{"compound": "scission of surface-bound CH₃C(C)CCH₂ into surface-bound CH₃CC and CH₂C on Ru(0001)", "method": "r2SCAN+rVV10//rev-vdW-DF2", "remark": "the same calculation in rev-vdW-DF2 missed its lab check", "activation barrier from the adsorbed reactant [eV]": 0.91}